| Formula | Symmetry | Functional | Remark | Highest-frequency Γ mode without LO–TO splitting [cm-1] |
|---|---|---|---|---|
| monoclinic InSbSeTe₂ | C2/m | rVV10 | without LO-TO splitting | 166 |